crystal; space group; theory; result
Zr2IrCu; Fm-3m; r2SCAN meta-GGA; "interband ε2 (0.5 eV) 87; interband ε2 (0.75 eV) 57; interband ε2 (1 eV) 35; interband ε2 (1.25 eV) 29; interband ε2 (1.5 eV) 22; interband ε2 (2 eV) 8.8"
orthorhombic IrNiLa; Imma, orthorhombic; r2SCAN meta-GGA; "interband ε2 (3 eV) 19; interband ε2 (5 eV) 10"
monoclinic Ca2YbB2O6; C2/m, monoclinic; r2SCAN meta-GGA; "interband ε2 (0.5 eV) 2.4; interband ε2 (0.75 eV) 2.0; interband ε2 (1 eV) 2.5; interband ε2 (1.25 eV) 1.6; interband ε2 (1.5 eV) 0.82; interband ε2 (2 eV) 0.82"
HfZrPtCu; Amm2; r2SCAN meta-GGA; "interband ε2 (3 eV) 11; interband ε2 (5 eV) 9.3"
orthorhombic In7Ag5Ba; Imm2, orthorhombic; r2SCAN meta-GGA; "interband ε2 (0.5 eV) 111; interband ε2 (0.75 eV) 81; interband ε2 (1 eV) 64; interband ε2 (1.25 eV) 52; interband ε2 (1.5 eV) 41; interband ε2 (2 eV) 22"
rhombohedral Hf3C2; R-3m, rhombohedral; r2SCAN meta-GGA; "interband ε2 (0.5 eV) 20; interband ε2 (0.75 eV) 31; interband ε2 (1 eV) 28; interband ε2 (1.25 eV) 15; interband ε2 (1.5 eV) 12; interband ε2 (2 eV) 15"
trigonal Al2Au2AgSr; P-3m1, trigonal; r2SCAN meta-GGA; "interband ε2 (0.5 eV) 91; interband ε2 (0.75 eV) 34; interband ε2 (1 eV) 23; interband ε2 (1.25 eV) 20; interband ε2 (1.5 eV) 14; interband ε2 (2 eV) 11"
hexagonal Au15Pd; P-6m2, hexagonal; r2SCAN meta-GGA; "interband ε2 (3 eV) 7.8; interband ε2 (5 eV) 4.4"